Q: What does r2SCAN give for Ir4 Si4 Zr3 (Immm)?
A: The shear modulus of elasticity is 111 GPa and the tensile modulus is 285 GPa.

Task: estimate the r2SCAN result for Be1 Cu2 S4 Si1 (I-42m).
Answer: shear modulus of elasticity 45 GPa and tensile modulus 117 GPa

Task: estimate the r2SCAN result for Al2 Cs1 F15 Hf2 (C2).
Answer: shear modulus of elasticity 17 GPa and tensile modulus 41 GPa

Task: estimate the r2SCAN result for Co1 Ir2 (R-3m).
Answer: shear modulus of elasticity 163 GPa and tensile modulus 416 GPa

Task: estimate the r2SCAN result for Ir3 S2 Te6 (R-3).
Answer: shear modulus of elasticity 54 GPa and tensile modulus 134 GPa

Task: estimate the r²SCAN+U result for Fe1 Ni19 O20 (C2/m).
Answer: shear modulus of elasticity 99 GPa and tensile modulus 256 GPa

Q: What does r2SCAN give for Co7 Ge4 Ti4 (Fd-3m)?
A: The shear modulus of elasticity is 96 GPa and the tensile modulus is 246 GPa.

Task: estimate the r2SCAN result for K2 Pt1 Te2 (Immm).
Answer: shear modulus of elasticity 12 GPa and tensile modulus 30 GPa

Task: estimate the r²SCAN+rVV10 result for Ag1 B1 Be1 Cd1 S4 (I-4).
Answer: shear modulus of elasticity 33 GPa and tensile modulus 88 GPa

Q: What does r²SCAN+rVV10 give for Ge1 La2 S1 (R-3m)?
A: The shear modulus of elasticity is 37 GPa and the tensile modulus is 93 GPa.

Q: What does r²SCAN+rVV10 give for Cs1 Li2 O4 Ti1 Tl1 (Pbam)?
A: The shear modulus of elasticity is 20 GPa and the tensile modulus is 54 GPa.

Task: estimate the r2SCAN result for Ni4 Sn1 Y1 (F-43m).
Answer: shear modulus of elasticity 49 GPa and tensile modulus 131 GPa

Q: What does r2SCAN give for Cu1 Ni1 Zn2 (Fm-3m)?
A: The shear modulus of elasticity is 41 GPa and the tensile modulus is 112 GPa.

Q: What does r2SCAN give for Sc6Cu6Be14Zn3 (R-3m)?
A: The shear modulus of elasticity is 87 GPa and the tensile modulus is 207 GPa.

Task: estimate the r²SCAN+rVV10 result for H6 Ra2 Ru1 (Fm-3m).
Answer: shear modulus of elasticity 20 GPa and tensile modulus 53 GPa

Q: What does r²SCAN+rVV10 give for Na3Li(C2O4)2 (P1)?
A: The shear modulus of elasticity is 20 GPa and the tensile modulus is 52 GPa.

Task: estimate the r2SCAN result for Cu1 Ir7 (Fm-3m).
Answer: shear modulus of elasticity 176 GPa and tensile modulus 451 GPa

Task: estimate the r2SCAN result for NbW2B (P42/n).
Answer: shear modulus of elasticity 123 GPa and tensile modulus 322 GPa

Q: What does r2SCAN give for Co1 Fe2 Pb1 (Cmcm)?
A: The shear modulus of elasticity is 44 GPa and the tensile modulus is 115 GPa.

Q: What does r2SCAN give for Ga1 Si7 Zr4 (Imm2)?
A: The shear modulus of elasticity is 99 GPa and the tensile modulus is 237 GPa.

Q: What does r2SCAN give for Ba3MgSn3 (Pmmn)?
A: The shear modulus of elasticity is 19 GPa and the tensile modulus is 46 GPa.

Task: estimate the r²SCAN+U result for Mg3Ge3V2O12 (R3).
Answer: shear modulus of elasticity 103 GPa and tensile modulus 263 GPa

Task: estimate the r2SCAN result for La9Pt26B10 (I4/mmm).
Answer: shear modulus of elasticity 57 GPa and tensile modulus 152 GPa

Q: What does r2SCAN give for Cr6 Fe1 Mn5 N12 (P4/mmm)?
A: The shear modulus of elasticity is 154 GPa and the tensile modulus is 383 GPa.

Q: What does r2SCAN give for Co8 Fe7 Te2 (P4mm)?
A: The shear modulus of elasticity is 70 GPa and the tensile modulus is 175 GPa.

Q: What does r2SCAN give for ScAlN2 (R-3m)?
A: The shear modulus of elasticity is 164 GPa and the tensile modulus is 401 GPa.

Task: estimate the r2SCAN result for C2 Hf2 K1 O2 Zr1 (R-3m).
Answer: shear modulus of elasticity 110 GPa and tensile modulus 268 GPa

Task: estimate the PBEsol result for Ge1 Na2 O3 (Cmc2₁).
Answer: shear modulus of elasticity 28 GPa and tensile modulus 72 GPa

Q: What does r²SCAN+rVV10 give for Al3 Cs5 Ga2 Te10 (I4/mcm)?
A: The shear modulus of elasticity is 13 GPa and the tensile modulus is 32 GPa.

Q: What does r2SCAN give for Al3 Cu2 Ni1 (P-3m1)?
A: The shear modulus of elasticity is 68 GPa and the tensile modulus is 178 GPa.

Task: estimate the r2SCAN result for Hf1 N5 Sc4 (Immm).
Answer: shear modulus of elasticity 179 GPa and tensile modulus 424 GPa

Q: What does r²SCAN+U give for As1 Nb7 Ni1 O32 V7 (P1)?
A: The shear modulus of elasticity is 107 GPa and the tensile modulus is 276 GPa.